Calculated properties

At the Boltzmann equation in r2SCAN level, yttrium gallium oxide (Y₃GaO₆) (Cmc2₁) shows a relative coherence contribution to the lattice thermal conductivity at 600 K (BTE, r2SCAN) of 21.62 %, a ratio of κL in the most conductive direction to that in the least conductive at 600 K (Boltzmann transport, r²SCAN) of 1.54, a lattice contribution to the thermal conductivity along the least conducting axis at 600 K, calculated by solving the BTE with the r²SCAN functional of 2.40 W/m-K, a mean ratio of phonon line width to phonon frequency at 600 K (DFT-BTE, r2SCAN) of 3.95 % and a lattice thermal conductivity (κxx + κyy + κzz)/3 at 600 K in r2SCAN of 3.04 W/m-K.